First-principles data

trigonal YScAlN₃ [P3m1] / PET-OMAD-S (machine-learned potential) (remark: without LO-TO splitting) / maximum zone-center phonon frequency (no LO-TO splitting): 675 cm-1
antifluorite Na₂Se, -0.5% (111) biaxial strain / DFT-PBEsol (remark: without LO-TO splitting) / maximum zone-center phonon frequency (no LO-TO splitting): 178 cm-1
tetragonal Cu₃AsS₄ / DFT-PBEsol (remark: without LO-TO splitting) / maximum zone-center phonon frequency (no LO-TO splitting): 329 cm-1
TlSe-type TlInS₂ / DFT-PBEsol (remark: without LO-TO splitting) / maximum zone-center phonon frequency (no LO-TO splitting): 330 cm-1